First-principles data

Calculations on Lu3O14Ta2Y3 in C2 (applied [010]–[001] shear of +2.4%) with r2SCAN yield an average electron effective mass of 1.18 m0.
Calculations on Ca3MgO12 in C2 with optB88-vdW yield an average electron effective mass of 1.90 m0.
Calculations on Na2O4SbY in P2/m with PBEsol yield an average electron effective mass of 0.43 m0.
With r2SCAN, we obtain for Li3S3Sb in R-3 an average electron effective mass of 0.86 m0.
Calculations on CaNiO3 in P63mc with r²SCAN+rVV10 yield an average electron effective mass of 1.92 m0.
With PBEsol, we obtain for Na2TeO4 in I4/mmm an average electron effective mass of 0.48 m0.
With SOGGA, we obtain for CdBH5 in C2/c (-1.5% biaxial strain in the (001) plane) an average electron effective mass of 0.57 m0.
With r2SCAN, we obtain for dreyerite (BiO4V) ((001) in-plane biaxial strain of -1.2%) an average electron effective mass of 1.18 m0.